First-principles data

[DFT (PBEsol)] r-BN, sheet, 5 layers: electron band mass = 0.48 mₑ